Computed values

Crystal & Symmetry & System & Functional & Bayesian error estimate σ for the adsorption energy of sulfur (BEEF-vdW) [eV] \\
\hline
ScCu$_{3}$ & I4/mmm & (112) slab & the study of adsorption in BEEF-vdW (on RPBE's structures) & 0.26 \\
LiCu$_{6}$Al$_{3}$ & P2$_{1}$/m & (010) slab, slab: large & the study of adsorption in BEEF-vdW (on RPBE's structures) & 0.16 \\
η2-CuAl & C2/m & (51-1) surface, slab: large & the study of adsorption in BEEF-vdW (on RPBE's structures) & 0.14 \\
fluorite-type NiSi$_{2}$ & - & (110) slab, slab: large & the study of adsorption in BEEF-vdW (on RPBE's structures) & 0.23 \\